Simulation summary

- zinc-blende GaAs (F-43m), hydrogen-magnesium pair (H(i)–Mg(Ga)), charge -1, spin 1/2, about Cs symmetry, nucleus: As with 1 H at 1.71 Å, 3 Ga at 2.45 to 2.57 Å and 1 Mg at 2.58 Å, 1.71 Å from the atom with the most spin: DFT-HSE06 (remark: this charge is never the stable one; not fully relaxed; the isotropic part lacks core polarization; in a test radical the isotropic part was over 25% off the all-electron value) ⁷⁵As A-tensor principal value closest to zero 567 MHz, principal HFCC A(⁷⁵As), intermediate in magnitude 618 MHz, arsenic-75 hyperfine tensor eigenvalue with the largest absolute value 677 MHz
- C (Fd-3m), As on C's site next to Mg on C's site, charge 0, spin 1/2, about C3v symmetry, nucleus: As with 3 C at 1.83 to 1.84 Å and 1 Mg at 2.19 Å, part of the defect and with the most spin: DFT-HSE06 (remark: the isotropic part lacks core polarization; in a test radical the isotropic part was over 25% off the all-electron value) ⁷⁵As A-tensor principal value closest to zero 2399 MHz, principal HFCC A(⁷⁵As), intermediate in magnitude 2399 MHz, arsenic-75 hyperfine tensor eigenvalue with the largest absolute value 2720 MHz